With DFT (r2SCAN), we obtain for Hf2GeN4 [Fd-3m] a magnetic moment per atom of 0.00 μ_B/atom.

Calculations on triclinic La$_{2}$AlWN$_{5}$ [P1] with DFT (r2SCAN) yield a magnetic moment per atom of 0.00 μ_B/atom.

With DFT (r2SCAN), we obtain for monoclinic Be$_{2}$Sc$_{2}$CO$_{3}$ [P2$_{1}$] a magnetic moment per atom of 0.00 μ_B/atom.

With DFT (r2SCAN), we obtain for Y3Ni6N [Cm] (remark: the magnetic order is undecided) a magnetic moment per atom of 0.16 μ_B/atom.

With DFT (r2SCAN), we obtain for rhombohedral La$_{2}$Fe$_{5}$Ir$_{12}$ [R-3m] (remark: the magnetic order is undecided) a magnetic moment per atom of 0.26 μ_B/atom.

With DFT (r2SCAN), we obtain for monoclinic Tl$_{2}$InTaS$_{5}$ [P2$_{1}$/m] a magnetic moment per atom of 0.00 μ_B/atom.

Calculations on monoclinic LiAg$_{2}$F$_{6}$ [C2/c] with DFT (r2SCAN) yield a magnetic moment per atom of 0.00 μ_B/atom.

With DFT (r2SCAN), we obtain for hexagonal Ba$_{3}$RhAs$_{3}$ [P6$_{3}$] a magnetic moment per atom of 0.00 μ_B/atom.

Calculations on triclinic Sc$_{4}$MgSi$_{2}$ [P-1] with DFT (r2SCAN) (remark: the magnetic order is undecided) yield a magnetic moment per atom of 0.00 μ_B/atom.

Calculations on Al2WO5 [P21/c] with hybrid DFT (HSE06) yield a magnetic moment per atom of 0.00 μ_B/atom.

Calculations on trigonal Y$_{2}$TaTe$_{5}$ [P312] with r2SCAN+rVV10 (remark: the magnetic order is undecided) yield a magnetic moment per atom of 0.00 μ_B/atom.

With r2SCAN+rVV10, we obtain for monoclinic Rb$_{7}$Li$_{5}$Cd$_{3}$Mn$_{2}$Fe$_{2}$Se$_{14}$ [C2] a magnetic moment per atom of 0.00 μ_B/atom.

With DFT (r2SCAN), we obtain for cubic PtCu$_{22}$Au$_{4}$ [F-43m] a magnetic moment per atom of 0.00 μ_B/atom.

With DFT (r2SCAN), we obtain for BaPdAl2O5 [Pc] a magnetic moment per atom of 0.00 μ_B/atom.

With DFT (r2SCAN), we obtain for monoclinic SrGeRuO$_{5}$ [C2/c] a magnetic moment per atom of 0.00 μ_B/atom.

With hybrid DFT (HSE06), we obtain for SrLa2MnAl2O9 [I4/mmm] a magnetic moment per atom of 0.00 μ_B/atom.

With r2SCAN+rVV10, we obtain for orthorhombic AlSbSiO$_{6}$ [Pnc2] a magnetic moment per atom of 0.00 μ_B/atom.

Calculations on triclinic BaGa$_{5}$Si$_{3}$ [P1] with DFT (r2SCAN) yield a magnetic moment per atom of 0.00 μ_B/atom.

Calculations on Li4Pt9H27 [P4/mmm] with DFT (r2SCAN) yield a magnetic moment per atom of 0.00 μ_B/atom.

Calculations on SiSe2 [P42/nmc] with r2SCAN+rVV10 yield a magnetic moment per atom of 0.00 μ_B/atom.

Calculations on Mg3Cd2O5 [P2/m] with DFT (r2SCAN) yield a magnetic moment per atom of 0.00 μ_B/atom.

Calculations on cubic Y$_{3}$TiPd$_{12}$ [Im-3m] with DFT (r2SCAN) yield a magnetic moment per atom of 0.00 μ_B/atom.

Calculations on orthorhombic CeMnFeB$_{6}$ [Imm2] with DFT (r2SCAN) yield a magnetic moment per atom of 0.00 μ_B/atom.

Calculations on orthorhombic CuSc$_{2}$O$_{3}$(TeO$_{3}$) [Pbcm] with r2SCAN+rVV10 yield a magnetic moment per atom of 0.00 μ_B/atom.